Calculated properties

At the MACE-MPA-0 (machine-learned potential) level, titanium niobium silicide (Ti2NbSi6) (C222) shows a formation energy from the elements of -0.57 eV/atom.